Calculated properties

CsLuTeSe (space group R3m, rhombohedral)
functional: r²SCAN
lowest Γ-point phonon frequency excluding acoustic modes (imaginary reported as negative): 52.09 cm⁻¹
⟨ε∞⟩: 5.596
mean long-wavelength refractive index: 2.365
ne − no: -0.224

Ba2Rh2Si3Ge3 (space group C2, monoclinic), -2.25% uniaxial strain along [001]
functional: PET-OMAD-S (machine-learned potential)
lowest Γ-point phonon frequency excluding acoustic modes (imaginary reported as negative): 79.74 cm⁻¹